- Li2CaMgCl6 (R3), Zn substituting for Ca, 1 in 4: r2SCAN meta-GGA unit-cell edge length a 6.427 Å, lattice parameter c 17.72 Å, average distance from the dopant site to its 6 nearest neighbors 2.518 Å, relative variation of the volume per atom -2.331 %
- Sc10TaGe5 (C2/m), close pair: DFT-LDA (remark: doubtful: it includes the strain energy of another functional's geometry) pair binding energy (negative = bound) -0.163 eV
- Pd3AuSn2Sb6 (R-3), (0001) facet, 11.3 Å film: N12 E_vac − E_F 3.96 eV
- NaCl-type indium(II) selenide: r2SCAN meta-GGA unit-cell edge length a 5.863 Å, calculated density 6.387 g/cm3, mean nearest-neighbour distance 2.932 Å, shortest interatomic distance 2.932 Å; vs experimental value: InSe (phase not stated): density 5.55 g/cm³